Computed values

According to vdW-DF-C09, cubic CaYAuAg (110) (space group F-43m, No. 216) (7.6 Å film) has a work function of 2.63 eV.

According to r²SCAN, orthorhombic SrLaAu3 (001) (space group Cmcm, No. 63) (6.9 Å film) has a work function of 3.13 eV.